First-principles data

According to r²SCAN on HSE06 geometries, a gallium substitutional on aluminum complexed with a silicon substitutional on aluminum (Ga_Al–Si_Al) in sapphire (Al2O3) (charge 0, spin 1/2, about C3 symmetry, nucleus: O with 4 Al at 1.86 to 2.00 Å, 3.09 Å from the atom with the most spin, mean of 3 alike) (remark: this charge is never the stable one; in a test radical the isotropic part was over 25% off the all-electron value) has an isotropic hyperfine interaction with the oxygen-17 nucleus of -8.20 MHz and an anisotropic part b of the ¹⁷O hyperfine interaction (A∥ = a_iso + 2b) of -0.69 MHz.
According to PBEsol on HSE06 geometries, a tantalum substitutional on zirconium (Ta_Zr) in monoclinic ZrO2 (charge 0, spin 1/2, about C1 symmetry, nucleus: O with 1 Ta at 2.15 Å and 3 Zr at 2.18 to 2.29 Å, 2.15 Å from the atom with the most spin) has an isotropic hyperfine interaction with the oxygen-17 nucleus of 1.89 MHz, an anisotropic part b of the ¹⁷O hyperfine interaction (A∥ = a_iso + 2b) of -3.50 MHz, a C_Q(¹⁷O) of -1.14 MHz and a net unpaired spin inside the atomic Voronoi polyhedron of 0.038 electrons.
According to DD-PBE0 on HSE06 geometries, a carbon substitutional on oxygen complexed with a tungsten substitutional on hafnium (C_O–W_Hf) in monoclinic HfO2 (#14) (charge -1, spin 1/2, on the O site with 4 Hf at a mean 2.20 Å, about C1 symmetry, nucleus: O with 3 Hf at 2.06 to 2.10 Å and 1 W at 2.71 Å, 2.71 Å from the atom with the most spin) has an isotropic hyperfine interaction with the oxygen-17 nucleus of -19.5 MHz, an anisotropic part b of the ¹⁷O hyperfine interaction (A∥ = a_iso + 2b) of -3.80 MHz, a C_Q(¹⁷O) of 1.60 MHz and a net unpaired spin inside the atomic Voronoi polyhedron of 0.030 electrons.